Calculated properties

* a-InGaZnO4 obtained at a quenching rate of 3 K ps⁻¹, O atom (of a hydroxyl; neighbours Zn at 1.97 Å (which has 4 O), Zn at 1.99 Å (5 O); H at 0.972 Å; 0.97 Å from the defect) at interstitial H (charge +1; as a hydroxyl; nearest metals Zn at 2.4 Å, Zn at 2.5 Å, In at 2.7 Å, Ga at 2.7 Å and Zn at 2.8 Å): LAK with a full core hole on r2SCAN geometries (remark: such values missed their lab check; a learned potential made the glass; includes a lasting rearrangement of the glass) shift of the onset of the O K-edge absorption (relative to the same atom without the defect) 2.15 eV, shift of the centroid of the O K-edge absorption (relative to the same atom without the defect) 0.89 eV